First-principles data

crystal	symmetry	functional	remark	result
AlSi7C7N(010) surface	Pmn2_1	r²SCAN+rVV10	from the mean of two faces 0.3 eV apart; about 0.3 eV less on a face of like energy	semilocal electron affinity 3.00 eV; semilocal ionisation energy 5.72 eV
xenotime-type HoAsO4	-	r²SCAN+rVV10	-	density 6.59 g/cm³; energy above competing phases 9 meV/atom